Computed values

[r²SCAN+rVV10] clean (100)-oriented TiN surface, tricarbonyl(trimethylenemethane)ruthenium adsorbed on a full inhibitor layer of acetone (bound by acetone → C3H5O* + ½ H2; 3.4 per nm²), less one molecule per cell,, surface cell area 1.78 nm²: d_min(O_molecule–Ti_surface) = 2.44 Å, Ru height of the precursor above the pristine layer's top heavy atom = 1.2 Å, total Bader charge of the adsorbed molecule = -0.06 e